Computed values

## tantalum disulfide (TaS2), two-dimensional structure, isotropic in-plane strain of +2%
DFT-PBE results
mean NN distance: 2.500 Å
separation of the outermost nuclei along the surface normal: 3.085 Å
minimum first-shell coordination distance d_min of Ta: 2.500 Å
maximum distance from Ta to its first-shell neighbors: 2.500 Å

## Ti2Sn3O10 (space group Cmmm), +1.5% shear strain between [001] and [010]
DFT-PBE results
mean NN distance: 2.002 Å
minimum first-shell coordination distance d_min of Sn: 2.059 Å
maximum distance from Sn to its first-shell neighbors: 2.119 Å

## o-hafnium oxide (space group No. 29), ε_biax = +2.4% in the (001) plane, all other strains zero
DFT-PBEsol results
mean NN distance: 2.071 Å
minimum first-shell coordination distance d_min of Hf: 2.050 Å
maximum distance from Hf to its first-shell neighbors: 2.335 Å

## yttrium oxide (Y2O3) (space group No. 164), constrained to the Gd2O3 lattice
DFT-PBE results
mean NN distance: 2.321 Å
mean bond length between the Y site and its 7 nearest neighbours: 2.426 Å